Task: estimate the DFT (PBEsol) result for SnSiO4 in P21/c (-1% axial strain in the [100] direction).
Answer: maximum first-shell Si–neighbour separation r_max 1.880 angstrom and mean strain normal to the load axis 0.272 %

Q: What does DFT (PBEsol) give for HfNbTi2Si4 in Pmmm (+1% biaxial strain in the (001) plane)?
A: The maximum first-shell Si–neighbour separation r_max is 2.980 angstrom and the lattice strain perpendicular to the (001) planes is -1.013 %.

Task: estimate the DFT (PBE) result for Pd3Co5Si8 in Cm (+2% uniaxial strain along [100]).
Answer: maximum first-shell Si–neighbour separation r_max 2.695 angstrom and mean strain normal to the load axis -0.698 %

Task: estimate the DFT (PBEsol) result for Li8SiGeO8 in Amm2.
Answer: maximum first-shell Si–neighbour separation r_max 1.665 angstrom

Task: estimate the DFT (PBE) result for Ge13Si3 in Cm (-1.5% uniaxial strain along [010]).
Answer: maximum first-shell Si–neighbour separation r_max 2.458 angstrom and mean strain normal to the load axis 0.272 %

Q: What does DFT (PBEsol) give for NbZr2TiSi4 in Pmmm (+2.4% equibiaxial strain in (001))?
A: The maximum first-shell Si–neighbour separation r_max is 3.059 angstrom and the lattice strain perpendicular to the (001) planes is -2.264 %.

Task: estimate the DFT (PBE) result for VNbTi2Si4 in Pmmm (-3% equibiaxial strain in (001)).
Answer: maximum first-shell Si–neighbour separation r_max 2.941 angstrom and lattice strain perpendicular to the (001) planes 3.423 %

Task: estimate the DFT (PBE) result for orthorhombic platinum silicide (+0.8% axial strain in the [001] direction).
Answer: maximum first-shell Si–neighbour separation r_max 2.884 angstrom and mean strain normal to the load axis -0.273 %

Q: What does r2SCAN meta-GGA give for FeB-type TiSi in Pnma (-0.8% uniaxial strain along [010])?
A: The maximum first-shell Si–neighbour separation r_max is 2.764 angstrom and the mean strain normal to the load axis is 0.231 %.

Task: estimate the DFT (PBE) result for ZrSi5N8 in Pm (+1.5% equibiaxial strain in (010)).
Answer: maximum first-shell Si–neighbour separation r_max 1.858 angstrom and lattice strain perpendicular to the (010) planes -0.622 %

Q: What does DFT (PBEsol) give for Ni5PtGe2Si4 in Pm (+1.5% equibiaxial strain in (010))?
A: The maximum first-shell Si–neighbour separation r_max is 2.780 angstrom and the lattice strain perpendicular to the (010) planes is -2.202 %.

Q: What does DFT (PBE) give for HfSi2O6 in C222 (at 12 GPa)?
A: The maximum first-shell Si–neighbour separation r_max is 1.603 angstrom and the relative volume change is -12.33 %.

Q: What does r2SCAN meta-GGA give for Pd3Pt4CoSi8 in Pm (+3.6% axial strain in the [100] direction)?
A: The maximum first-shell Si–neighbour separation r_max is 2.841 angstrom and the mean strain normal to the load axis is -1.134 %.

Q: What does DFT (PBE) give for Pt2GeSi in Pmn21 (-1.5% equibiaxial strain in (001))?
A: The maximum first-shell Si–neighbour separation r_max is 2.612 angstrom and the lattice strain perpendicular to the (001) planes is 1.559 %.

Q: What does DFT (PBEsol) give for Ti3TaSi4 in Pmmm (+1% axial strain in the [001] direction)?
A: The maximum first-shell Si–neighbour separation r_max is 2.898 angstrom and the mean strain normal to the load axis is -0.432 %.

Q: What does DFT (PBEsol) give for FeB-type hafnium monosilicide in Pnma (+1% equibiaxial strain in (001))?
A: The maximum first-shell Si–neighbour separation r_max is 2.883 angstrom and the lattice strain perpendicular to the (001) planes is -0.524 %.

Task: estimate the DFT-LDA result for NiPtGeSi in Pmn21 (-1.5% axial strain in the [010] direction).
Answer: maximum first-shell Si–neighbour separation r_max 2.480 angstrom and mean strain normal to the load axis 0.641 %

Q: What does DFT (PBEsol) give for MoW3Si8 in C2/m (-1.5% equibiaxial strain in (010))?
A: The maximum first-shell Si–neighbour separation r_max is 2.621 angstrom and the lattice strain perpendicular to the (010) planes is 0.509 %.

Q: What does DFT (PBE) give for C54-titanium disilicide (+1% equibiaxial strain in (001))?
A: The maximum first-shell Si–neighbour separation r_max is 2.826 angstrom and the lattice strain perpendicular to the (001) planes is -0.238 %.

Q: What does DFT (PBEsol) give for silica (SiO2) in P1 (-2.4% equibiaxial strain in (001))?
A: The maximum first-shell Si–neighbour separation r_max is 1.642 angstrom and the lattice strain perpendicular to the (001) planes is 1.996 %.

Task: estimate the DFT (PBEsol) result for AuLa2Ge3Si3 in Amm2 (at p = 4 GPa).
Answer: maximum first-shell Si–neighbour separation r_max 2.419 angstrom and relative volume change -4.191 %

Q: What does r2SCAN meta-GGA give for TaTiSiGe in Pmmn (+2.4% equibiaxial strain in (100))?
A: The maximum first-shell Si–neighbour separation r_max is 3.042 angstrom and the lattice strain perpendicular to the (100) planes is -2.046 %.

Q: What does DFT (PBE) give for PtCeSi2 in Cmcm (+0.5% equibiaxial strain in (100))?
A: The maximum first-shell Si–neighbour separation r_max is 2.449 angstrom and the lattice strain perpendicular to the (100) planes is -0.455 %.

Q: What does DFT (PBEsol) give for SiGe in Ama2 (-1% axial strain in the [010] direction)?
A: The maximum first-shell Si–neighbour separation r_max is 2.422 angstrom and the mean strain normal to the load axis is 0.287 %.

Task: estimate the DFT (PBE) result for Ni2CoRuSi8 in Cmmm (+2.25% equibiaxial strain in (001)).
Answer: maximum first-shell Si–neighbour separation r_max 3.073 angstrom and lattice strain perpendicular to the (001) planes -2.288 %

Task: estimate the DFT (PBEsol) result for Ta3Si3C5 in Cm (+2% biaxial strain in the (001) plane).
Answer: maximum first-shell Si–neighbour separation r_max 2.108 angstrom and lattice strain perpendicular to the (001) planes -1.039 %

Q: What does DFT (PBEsol) give for TiMoSi4 in Amm2 (+0.8% uniaxial strain along [100])?
A: The maximum first-shell Si–neighbour separation r_max is 2.770 angstrom and the mean strain normal to the load axis is -0.410 %.

Task: estimate the DFT-LDA result for EuZnSiSe4 in Ama2 (+0.5% biaxial strain in the (010) plane).
Answer: maximum first-shell Si–neighbour separation r_max 2.313 angstrom and lattice strain perpendicular to the (010) planes -0.253 %

Q: What does DFT (PBE) give for Co2Hf3Si3 in Cmcm (+2% equibiaxial strain in (001))?
A: The maximum first-shell Si–neighbour separation r_max is 3.092 angstrom and the lattice strain perpendicular to the (001) planes is -1.176 %.

Task: estimate the DFT (PBE) result for GeSi4C5 in Cm (+3% axial strain in the [010] direction).
Answer: maximum first-shell Si–neighbour separation r_max 1.934 angstrom and mean strain normal to the load axis -0.452 %

Task: estimate the DFT (PBEsol) result for open-framework Si (Si24) in Cmcm (+1.5% biaxial strain in the (100) plane).
Answer: maximum first-shell Si–neighbour separation r_max 2.402 angstrom and lattice strain perpendicular to the (100) planes -0.669 %

Task: estimate the DFT (PBEsol) result for Zn2GeSiN4 in Pc (-2.4% axial strain in the [001] direction).
Answer: maximum first-shell Si–neighbour separation r_max 1.761 angstrom and mean strain normal to the load axis 0.614 %